Calculations on Al (Fm-3m) (constant hydrostatic P = 8 GPa, tension ∥ [111], other σ_ij relaxed, σ and ε referenced to the state under P alone) with DFT (r2SCAN) yield a spacing of the Al-Al neighbours stretched most by the load at 0% strain in tension of 2.752 angstrom, a spacing of the Al-Al neighbours stretched most by the load at 1% strain in tension of 2.768 angstrom, a spacing of the Al-Al neighbours stretched most by the load at 2.5% strain in tension of 2.793 angstrom, a spacing of the Al-Al neighbours stretched most by the load at 5% strain in tension of 2.835 angstrom, a spacing of the Al-Al neighbours stretched most by the load at 7.5% strain in tension of 2.878 angstrom and a spacing of the Al-Al neighbours stretched most by the load at 10% strain in tension of 2.922 angstrom.